Calculated properties

crystal, symmetry, functional, result
triclinic C26H24CoN10O4S4, #2, r2SCAN+rVV10, effective density of states in the valence band at room temperature 2.5e+20 cm⁻³; energy separation to the next valence band of the same spin 0.06 eV; depth of the opposite-spin valence-band top below the VBM 0.43 eV
tetragonal Pd5ScTe, #123, r2SCAN, ρλ along the worst axis 38.6 ×10⁻¹⁶ Ω m²
monoclinic AuPtSr3, #14, r2SCAN, plasma frequency 2.12 eV; Fermi velocity v_F (rms) 3.37 ×10⁵ m/s; ρλ 38.9 ×10⁻¹⁶ Ω m²; minimum unscreened plasma frequency 1.78 eV; largest principal plasma frequency 2.59 eV; ρλ along the most favorable axis 27.3 ×10⁻¹⁶ Ω m²
C16H16Cl2N4O6, P-1, r2SCAN+rVV10, heat of formation -0.38 eV atom⁻¹
orthorhombic Pt2SnTl, #59, r2SCAN, ⟨q_Bader⟩(Pt) -0.74 e; ⟨q_Bader⟩(Tl) 0.46 e; ⟨q_Bader⟩(Sn) 1.02 e
cubic Co4RhTa, #216, r2SCAN, elastic constant C11 327 GPa; elastic constant C12 183 GPa; elastic constant C44 80.4 GPa
monoclinic C16H21NO2, #4, r2SCAN+rVV10, d_NN(C–H) 1.08 Å; d_NN(C–O) 1.21 Å; shortest C–C distance 1.39 Å; d_NN(C–N) 1.46 Å
cubic AuBaCaSb, #216, r2SCAN+rVV10, occupation n_5p per Sb atom 4.8; occupied Sb 5p band centre relative to the VBM -1.59 eV
Rb2AuCdO, P21/m, r2SCAN+rVV10, imaginary dielectric function ε_2 (interband only) at 3 eV 5.0; imaginary dielectric function ε_2 (interband only) at 5 eV 2.9
rhombohedral Ru4TaV3, #166, r2SCAN, computed band-gap energy 0.00 eV
orthorhombic CEuF3Na2O3, #61, r2SCAN, mean Bader basin volume V_Bader of Na 8.6 Å^3; mean Bader basin volume V_Bader of Eu 14.1 Å^3; mean Bader basin volume V_Bader of C 3.3 Å^3; mean Bader basin volume V_Bader of O 15.6 Å^3; mean Bader basin volume V_Bader of F 14.6 Å^3
KZn3(CO3)4, R32, r2SCAN, occupation n_2p per O atom 4.8; O 2p-band center vs. E_F (occupied states) -3.53 eV
triclinic C17H15N3OS, #2, HSE06, computed band-gap energy 2.74 eV
tetragonal AgPd15Sn4, #123, r2SCAN, "absorption cross section per particle volume (C_abs/V) for a small sphere immersed in water, 400 to 700 nm 15 μm²/μm³; absorption cross section per particle volume (C_abs/V) for a small sphere immersed in water, 700 to 1350 nm 3.5 μm²/μm³"
Ag2SnTe2, C2/c, r2SCAN+rVV10 shifted to the HSE06 gap, "long-wavelength index of refraction 4.39; clamped-ion dielectric permittivity ε(∞) 19.3; index of refraction at 589 nm 4.48; long-wavelength birefringence 0.898; birefringence Δn at 589 nm 2.514; E_onset (direct absorption, α = 1/μm) 1.02 eV"
orthorhombic Fe2O9Te3, #62, r2SCAN+U, energy separation to the next valence band of the same spin 0.00 eV